Calculated properties

Compound, Symmetry, System, Theory, Remark, Result
the gas-phase dissociative ionization e⁻ + GaMe2(CH2Ph) → GaMe(CH2Ph) + CH3⁺ + 2 e⁻, -, -, B2GP-PLYP-D3(BJ)//ωB97X-D3(BJ), not checked against measurements, minimum energy thermochemically required for the reaction at 0 K 12.92 eV
"thermal ALD of Rh on Rh(211) from Rh(acac)(CO)2, then N2H4", -, "doses: 10 Pa for 2 s then 100 Pa for 10 s, with 5 s purges, acac: acetylacetonate", a mean-field microkinetic model on rev-vdW-DF2 (worse than guessing on published processes), "this model missed its lab check; every site acts as a step edge in the model; the precursor already loosens a ligand as it lands; the model has no sink for the precursor's carbon, so any that stays limits growth; self-limited growth, with solid C favoured", net growth per cycle (GPC) of Rh at 200 °C 1.8 atoms/nm²; net growth per cycle (GPC) of Rh at 300 °C 3.2 atoms/nm²
a free-standing (110) film of 6 cation layers cut from tetragonal (P42/nmc) HfO2, -, "indexed on a 3.6 × 3.6 × 5.2 Å cell, with 2 × (O replaced by NH) on each face per 26 Å² cell", LDA on r2SCAN+rVV10 geometries, not checked against measurements; it may have no barrier to the lower form; the bare film was held to its symmetry; only metastable, E(products) − E(reactants) per O replaced by NH when the bare slab reacts with NH3 and liberates H2O 0.898 eV
monoclinic HfO2(001)/amorphous SiO2 stack, -, Si atom (bonded to 2 O at 1.62 to 1.76 Å with an angle of 102°; 3.4 Å from the defect's centre; 2.4 Å into the amorphous SiO2 from the interface) at interstitial Hf (charge 0; 1.1 Å into the amorphous SiO2 from the interface) in a stack, HSE, one small model of the interface; includes a wider rearrangement of the stack; atoms move off their sites, IAO partial charge on Si in the ground state 0.92 e
F interstitial in an amorphous In-Ga mixed oxide (In:Ga = 2:1 by moles of metal), -, "at a site where it rests at charge -1 as a fluoride ion, with F bonded to Ga at 1.93 Å, In at 2.18 Å, In at 2.48 Å, Fermi level at the conduction band minimum, against ½F2", HSE, a learned potential made the glass; not checked against measurements; one site in one model; includes a lasting rearrangement of the glass, formation energy in charge state -1 -2.62 eV
α-quartz SiO2, P3221, "Zn on Si's site, net spin 1 μB at charge +1 and 0 μB at charge 0, in a metastable form at charge +1", r²SCAN, it has rearranged away from the named sites; the same atoms are lower as another defect; the spin is unsure, mass-weighted displacement ΔQ between charge states +1 and 0 6.47 amu^½ Å; maximum atomic displacement between charge states +1 and 0 0.71 Å
o-Hf0.5Zr0.5O2(100) on a-SiO2, -, O atom (bonded to 2 Zr at 2.02 to 2.23 Å and 1 Hf at 2.11 Å; 3.0 Å from the defect's centre; 1.8 Å into the orthorhombic Hf0.5Zr0.5O2 from the interface) at an O vacancy (charge 0; 0.3 Å into the orthorhombic Hf0.5Zr0.5O2 from the interface) in a stack, HSE06 ΔSCF, atoms' shifts narrowly missed their lab check; one small model of the interface; the alloy is an ordered stand-in, change in the same atom's O 1s binding energy on introducing the defect -0.03 eV
gas-phase reaction CrO2Cl2 + HF → CrO2FCl + HCl, -, -, PBE0-D3(BJ), not checked against measurements; the barrier from the reactants' complex may be much higher, "enthalpy of activation at 298 K (one step, relative to separated reactants) 69.7 kJ mol⁻¹; entropy of activation at 298 K and 1 bar (elementary step, from separated reactants) -142 J/(mol K)"
reaction WF* + H* → W* + HF* on W(110), -, -, optB88-vdW//rev-vdW-DF2, this method puts whole depositions too far uphill, energy of reaction with all species adsorbed separately 2.25 eV
amorphous In-Ga oxide (In:Ga = 1:2), -, "O atom (of a hydroxyl; neighbours In at 2.11 Å (which has 6 O), In at 2.24 Å (5 O); H at 0.976 Å; 0.98 Å from the defect) at interstitial H (charge -1; as a hydroxyl; nearest metals In at 2.6 Å, In at 2.7 Å, Ga at 2.9 Å, Ga at 3.0 Å and Ga at 3.2 Å)", r²SCAN, "such values missed their lab check; a learned potential made the glass; metals trap two of the electrons, and in HSE06 such forms are almost never as stable as charge +1; includes a lasting rearrangement of the glass; the sign means little, as η is near 1", nuclear quadrupole coupling constant C_Q of ¹⁷O 6.07 MHz; η_Q 0.88
gas-phase dissociative electron attachment e⁻ + NiF(dmap) → NiF⁻ + dmap, -, dmap: 1-dimethylamino-2-propoxo, B2GP-PLYP-D3(BJ)//ωB97X-D3(BJ), not checked against measurements; a ground state's spin is unsure, minimum energy thermochemically required for the reaction at 0 K 3.43 eV
bond scission in adsorbed SiFI2 yielding SiI2* + F* on the Si/Ti-terminated (131) plane of the C54 polymorph of TiSi2 (Miller indices for a < b < c), -, -, rev-vdW-DF2, not checked against measurements, energy of reaction with all species adsorbed separately -0.04 eV
wurtzite-type CoO(0001) surface with a bridging OH coverage of 5.7 nm⁻² (model of the native oxide of Co), -, "reaction [C5H7O2]* + Ru(tmm)(CO)3 → [C5H7O2]Ru(tmm)(CO)2* + CO (Ru(tmm)(CO)3 = tricarbonyl(trimethylenemethane)ruthenium) at a full inhibitor layer of acetylacetone (enol) (bound by Hacac + OH* → C5H7O2* + H2O; 2.8 per nm²), less one molecule per cell,, 1.40 nm² cell, gas at 10 Pa", transition-state theory on r2SCAN+rVV10, not checked against measurements; a higher saddle may lie on the way; with estimated vibrations, "log10 of the frequency factor for reaction of the adsorbed molecule in s⁻¹ at 250 °C 12.6; common logarithm of the forward reaction rate coefficient (per second, from the adsorbed state) at 250 °C -13.7"
amorphous In2O3, -, "O atom (bonded to 4 In at 2.13 to 2.50 Å) (the higher in coupling of 2 such), defect-free, quenched sample 1", r²SCAN, such values missed their lab check; a learned potential made the glass, nuclear quadrupole coupling constant C_Q of ¹⁷O 2.00 MHz; η_Q 0.85
step in which adsorbed AlH(CH3)2 and adsorbed ScCl3 react to give adsorbed AlH(CH3)2Cl and adsorbed ScCl2 on Al/Sc-terminated Al3Sc(111), -, -, harmonic transition-state theory on r2SCAN+rVV10//rev-vdW-DF2, the same calculation in rev-vdW-DF2 missed its lab check on barriers; the saddle has no imaginary mode on a rigid slab, "log10 of the site-normalized forward rate constant in s⁻¹ at unit coverages, 200 °C -1.1; log10 of the site-normalized forward rate constant in s⁻¹ at unit coverages, 300 °C 1.4; log10 of the site-normalized forward rate constant in s⁻¹ at unit coverages, 400 °C 3.2; common logarithm of the rate constant of the back reaction in s⁻¹ per site, at 300 °C and unit coverages 8.4"
bare amorphous InGaZnO4, -, "surface Ga atom (bonded to 4 O, and to I of the adsorbate; 1.8 Å below the adsorbate-free surface's top heavy atom) beside intact adsorbed SiH2I2, coverage 0.86 per nm²", r2SCAN ΔSCF on r2SCAN+rVV10 geometries, "its lab check passed, but had no case like this; one small patch, and a learned potential made the glass; its calibration, in a metal, may not carry over; at best metastable, as a reacted form is lower", gallium 2p3/2 ionisation energy referred to the adsorbate-free surface's vacuum level after calibration against a single measured line 1122.86 eV